Calculated properties

crystal; case; method; remark; result
hydroxylated α-Al₂O₃(0001) slab bearing 15.3 bridge-bonded OH per nm²; etch step *Al + *OH + HF(g) + NH3(g) → *Al-F + H2O(g) + NH3(g) (HF turning OH into H2O, with NH3 as the proton's relay), lateral cell area of 1.37 nm²; rev-vdW-DF2//r2SCAN+rVV10; "not checked against measurements; a better way to the gas may need less; a lower path may exist; a surface atom is also pulled from its site"; overall energy barrier, desorption included (largest energy rise from any state to any later state) 2.64 eV
inward diffusion of H at the Sc-terminated ScSi(010) surface; axes c < a < b, 1.7 H atoms/nm², from its most stable site on the surface to that up to 2.15 Å deep; r2SCAN+rVV10 on rescaled rev-vdW-DF2 geometries; not checked against measurements; Ea (overall, without ZPE) 1.49 eV